At the DFT-PBEsol level, spinel MgGa2O4 (Fd-3m) (-1% biaxial strain in the (001) plane) (remark: doubtful) shows a reciprocal of the direction-averaged inverse hole effective mass of 1.413 m_0.
At the WC level, GaAlO3 (R3m, rhombohedral) (+1.6% biaxial strain in the (11-20) plane) shows a reciprocal of the direction-averaged inverse hole effective mass of 0.749 m_0.
At the DFT-PBE level, AgTe (Pnma, orthorhombic) shows a reciprocal of the direction-averaged inverse hole effective mass of 0.804 m_0.
According to DFT-PBE, a sheet of InSe (+2.4% biaxial strain in its plane) (remark: doubtful) has a reciprocal of the direction-averaged inverse hole effective mass of 2.600 m_0.
According to DFT-r2SCAN, ordered Sr0.5Ca0.5ZrO3 (P4/mmm, tetragonal) (remark: doubtful) has a reciprocal of the direction-averaged inverse hole effective mass of 1.283 m_0.
At the DFT-PBE level, ordered In4Ge0.5Si0.5O8 (P-1, triclinic) (at 6 GPa) (remark: doubtful) shows a reciprocal of the direction-averaged inverse hole effective mass of 4.818 m_0.
According to DFT-PBEsol, ordered CsPbCl1.5I1.5 (P-4m2, tetragonal) has a reciprocal of the direction-averaged inverse hole effective mass of 0.356 m_0.
At the DFT-PBEsol level, Y3Ga2Al3N8 (Pm, monoclinic) (on the lattice of In3Ga2Al3N8) shows a reciprocal of the direction-averaged inverse hole effective mass of 2.879 m_0.
According to DFT-r2SCAN, alpha-cristobalite-like CO2 (-1.2% biaxial strain in the (001) plane) has a reciprocal of the direction-averaged inverse hole effective mass of 1.399 m_0, an E(ε) − E(0) of 3.070 meV/atom and a mean in-plane normal stress in the tension-positive convention of -4.460 GPa.
According to DFT-PBE, α-AlF3 (R-3c) (at 2 GPa) (remark: doubtful) has a reciprocal of the direction-averaged inverse hole effective mass of 5.263 m_0.
According to GFN1-xTB (tight binding), SnSi5Ge6 (Pmm2) (remark: doubtful: the gap is so narrow that the bands may be inverted) has a reciprocal of the direction-averaged inverse hole effective mass of 0.307 m_0.
When unstrained ZnS (phase not stated) is measured, the hole mass is 0.59 m_e. According to DFT-PBE, 15R-ZnS (+2.25% shear strain between [11-20] and [1-100]) has a reciprocal of the direction-averaged inverse hole effective mass of 0.471 m_0, an E(ε) − E(0) of 0.848 meV/atom and a τ_shear of 0.678 GPa.
At the PBE+D3(BJ) level, ZnPb3O4 (P4mm, tetragonal) (+1% uniaxial strain along [100], other dimensions held) shows a reciprocal of the direction-averaged inverse hole effective mass of 2.250 m_0, an E(ε) − E(0) of 0.335 meV/atom and a uniaxial tensile stress (negative in compression) of 0.856 GPa.
At the DFT-PBE level, ScBiO3 (R32, rhombohedral) shows a reciprocal of the direction-averaged inverse hole effective mass of 0.821 m_0.
According to r2SCAN+D3(BJ), ZrCl4 (P2/c) (remark: doubtful) has a reciprocal of the direction-averaged inverse hole effective mass of 1.835 m_0.
According to PBE+D3(BJ), ordered Al0.25Ga0.75BNP (P-6m2, hexagonal) (on the lattice of AlGa3B4N4As4) (remark: doubtful: the gap is so narrow that the bands may be inverted) has a reciprocal of the direction-averaged inverse hole effective mass of 1.165 m_0.